At the DFT (r2SCAN) level, a Ta2 W1(11-20) slab [P-3m1] (9.1 Å film) shows a density of states within about 0.2 eV of the Fermi energy of 0.937 states/eV per atom.

According to HSE06+D3(BJ), a free-standing 2D crystal of Nb2 Rh1 S6 [C2/m] (2 layers) has a density of states within about 0.2 eV of the Fermi energy of 0.160 states/eV per atom.

At the DFT (PBEsol) level, Cu1 Pd1 Sn1 [I4/mmm] shows a density of states within about 0.2 eV of the Fermi energy of 0.339 states/eV per atom, a shear modulus (VRH average) of 36.22 GPa, an E$_{Hill}$ of 99.60 GPa, an elastic stiffness c11 of 160.3 GPa, an elastic stiffness c12 of 128.0 GPa and an elastic stiffness c13 of 113.5 GPa.

At the DFT (PBEsol) level, a Ti3 W4(100) slab [Fmm2] (7.9 Å film) shows a density of states within about 0.2 eV of the Fermi energy of 1.174 states/eV per atom.

At the hybrid DFT (HSE06) level, the (110) surface of RuRhPt2Al4 [P4mm] (4.3 Å film) (remark: doubtful) shows a density of states within about 0.2 eV of the Fermi energy of 0.376 states/eV per atom.

At the DFT-LDA level, a Mo3 Ti2(11-20) slab [R-3m] (11.0 Å film) shows a density of states within about 0.2 eV of the Fermi energy of 1.070 states/eV per atom.

At the rVV10 level, ordered Hf$_{0.5}$Ti$_{0.5}$Te$_{2}$ [P2/m] shows a density of states within about 0.2 eV of the Fermi energy of 0.413 states/eV per atom, a shear modulus (VRH average) of 19.46 GPa, an E$_{Hill}$ of 48.47 GPa and a ν (Hill average) of 0.246.

At the SG4 level, a Cu5 Ge1(100) slab [C2/m] (7.6 Å film) (remark: doubtful) shows a density of states within about 0.2 eV of the Fermi energy of 0.268 states/eV per atom.